[r2SCAN meta-GGA] Au2InO4 (I41/a), on the lattice of Cu2InO4 (remark: doubtful: the average over energy may be far from the value at the Fermi level itself, and can even change the other way): density of states N(E) averaged over approximately EF ± 0.4 eV = 0.408 states/eV per atom
[BEEF-vdW] Mn3Pd5 (P4/mmm), spins alternating (110) planes: density of states N(E) averaged over approximately EF ± 0.4 eV = 0.384 states/eV per atom, largest atomic spin magnetic moment = 3.863 μ_B [expt.: Mn3Pd5 (orthorhombic, Cmmm): ordered moment 3.4 μB (powder, for Mn, other of two inequivalent Mn sites, neutron diffraction)]
[DFT (PBEsol)] Mg₄Sc₆HfZr (I4/mmm), +2% biaxial strain in the (001) plane, other dimensions held: density of states N(E) averaged over approximately EF ± 0.4 eV = 1.153 states/eV per atom, strain-induced change in total energy = 6.913 meV per atom, mean in-plane normal stress in the tension-positive convention = 2.384 GPa
[r2SCAN meta-GGA] WVO₄ (I4₁md), +3% uniaxial strain along [100], other dimensions held: density of states N(E) averaged over approximately EF ± 0.4 eV = 0.367 states/eV per atom, strain-induced change in total energy = 14.59 meV per atom, σ (uniaxial, tension positive) = 14.92 GPa
[MS-B86bl] FeCo₃Pd (P1̄), +1.5% uniaxial strain along [010]: density of states N(E) averaged over approximately EF ± 0.4 eV = 0.790 states/eV per atom, spin polarization near the Fermi level = -63.74 %, largest atomic spin magnetic moment = 2.877 μ_B
[r2SCAN meta-GGA] Ni₉AlSn₂ (P4/mmm), on the lattice of Pt9AlSn2: density of states N(E) averaged over approximately EF ± 0.4 eV = 0.858 states/eV per atom, spin polarization near the Fermi level = -40.89 %, largest atomic spin magnetic moment = 0.686 μ_B
[LAK] NbSn₂PtS₈ (P2/m): density of states N(E) averaged over approximately EF ± 0.4 eV = 0.276 states/eV per atom
[HSE06 hybrid DFT] Mn₂Hg₅Ga (Pbam) (remark: not the ground state; doubtful: the cells may differ in a second way, such as a distortion that only some of them made, so their differences needn't come from the stated change): density of states N(E) averaged over approximately EF ± 0.4 eV = 0.358 states/eV per atom, largest atomic spin magnetic moment = 4.507 μ_B
[r2SCAN meta-GGA] Sc6AlGaO (P4/nmm): density of states N(E) averaged over approximately EF ± 0.4 eV = 0.972 states/eV per atom, relative energy vs. F4̄3m ordering = -0.045 meV per atom
[r2SCAN meta-GGA] TaWFe₂Co₈ (P4̄m2): density of states N(E) averaged over approximately EF ± 0.4 eV = 1.073 states/eV per atom, spin polarization near the Fermi level = -51.52 %, largest atomic spin magnetic moment = 2.969 μ_B
[r²SCAN+SOC] Au₄SnGeSb₂ (Cmmm): density of states N(E) averaged over approximately EF ± 0.4 eV = 0.411 states/eV per atom
[HSE06 hybrid DFT] MoSn₂ (Fddd): density of states N(E) averaged over approximately EF ± 0.4 eV = 0.349 states/eV per atom
[DFT (PBEsol)] CaPt3CuB (P6/mmm): density of states N(E) averaged over approximately EF ± 0.4 eV = 0.267 states/eV per atom
[PBEsol+D3(BJ)] Cu₃AsSe₄ (Fmm2): density of states N(E) averaged over approximately EF ± 0.4 eV = 0.417 states/eV per atom
[TASK] Fe₁₃Ga₃ (Amm2), at 5 GPa: density of states N(E) averaged over approximately EF ± 0.4 eV = 0.468 states/eV per atom, spin polarization near the Fermi level = -43.35 %, largest atomic spin magnetic moment = 2.795 μ_B
[TM] Ge₃Sc₂Se₃Te₃ (R3m): density of states N(E) averaged over approximately EF ± 0.4 eV = 0.209 states/eV per atom
[DFT-LDA] TaV₂Mo₂Si₁₀ (I4/mmm): density of states N(E) averaged over approximately EF ± 0.4 eV = 0.291 states/eV per atom
[r²SCAN+D3(BJ)] Pt₅SSe₈Te (P3m1), +1% biaxial strain in the (0001) plane: density of states N(E) averaged over approximately EF ± 0.4 eV = 0.278 states/eV per atom, strain-induced change in total energy = 2.349 meV per atom, mean in-plane normal stress in the tension-positive convention = 1.659 GPa
[r²SCAN+SOC] Y4BSeS2 (Cmmm): density of states N(E) averaged over approximately EF ± 0.4 eV = 0.269 states/eV per atom
[DFT (PBEsol)] NbCrW (P4̄m2): density of states N(E) averaged over approximately EF ± 0.4 eV = 1.030 states/eV per atom
[BEEF-vdW] As₈Te₃ (R3̄m), -4.5% biaxial strain in the (0001) plane, other dimensions held: density of states N(E) averaged over approximately EF ± 0.4 eV = 0.257 states/eV per atom
[DFT (PBEsol)] Ni₉AuSn₂ (P4/mmm): density of states N(E) averaged over approximately EF ± 0.4 eV = 1.233 states/eV per atom, spin polarization near the Fermi level = -20.68 %, largest atomic spin magnetic moment = 0.326 μ_B
[optB88-vdW] MoSn3S7Te (P3m1): density of states N(E) averaged over approximately EF ± 0.4 eV = 0.417 states/eV per atom
[WC] USn₃ (P4/mmm): density of states N(E) averaged over approximately EF ± 0.4 eV = 1.595 states/eV per atom, largest atomic spin magnetic moment = 1.852 μ_B
[DFT-LDA] Fe3RhNi8 (C2/m): density of states N(E) averaged over approximately EF ± 0.4 eV = 1.023 states/eV per atom, spin polarization near the Fermi level = -41.60 %, largest atomic spin magnetic moment = 2.762 μ_B
[r2SCAN meta-GGA] Co₂PtSiGe (Amm2): density of states N(E) averaged over approximately EF ± 0.4 eV = 0.460 states/eV per atom, largest atomic spin magnetic moment = 1.444 μ_B
[r2SCAN meta-GGA] BaCu₂O₃ (Cmmm): density of states N(E) averaged over approximately EF ± 0.4 eV = 0.293 states/eV per atom
[DFT (PBEsol)] Fe5CoMn6 (Immm) (remark: doubtful): density of states N(E) averaged over approximately EF ± 0.4 eV = 1.208 states/eV per atom, spin polarization near the Fermi level = 23.91 %, largest atomic spin magnetic moment = 1.349 μ_B
[DFT-LDA] Sc₅Co₄Sb (P4/mmm), spins ferromagnetic: density of states N(E) averaged over approximately EF ± 0.4 eV = 0.588 states/eV per atom, spin polarization near the Fermi level = 0.64 %, largest atomic spin magnetic moment = 0.131 μ_B
[DFT (PBEsol)] In₆N₃As₂Sb (Cm): density of states N(E) averaged over approximately EF ± 0.4 eV = 0.111 states/eV per atom
[WC] TiCoRhSi (Cmmm): density of states N(E) averaged over approximately EF ± 0.4 eV = 0.668 states/eV per atom
[DFT (PBEsol)] Ta₂Ag₉Ni (I4/mmm), I4/mmm order with 56% unlike pairs: density of states N(E) averaged over approximately EF ± 0.4 eV = 0.578 states/eV per atom, relative energy vs. P4/mmm ordering = -169.9 meV per atom